At the HSE06 level, ZrHfNi2Ge4 (P4mm, tetragonal) shows an E_form of -0.58 eV atom⁻¹.

According to r2SCAN+D3(BJ), In5GaSe3S3 (P3m1, trigonal) (+0.75% biaxial strain in the (0001) plane) has an ε_⊥ (normal to the (0001) plane) of -0.568 %.

According to HSE06, CoRh2Pt (I-4m2, tetragonal) (remark: doubtful: the run may have ended in a false, metastable or unconverged electronic or spin state; without LO-TO splitting) has a highest optical phonon frequency at Γ of 241 cm-1.

At the r2SCAN level, RbCdCl3 (P63/mmc, hexagonal) (+0.75% biaxial strain in the (10-10) plane) shows a theoretical band gap of 4.21 eV.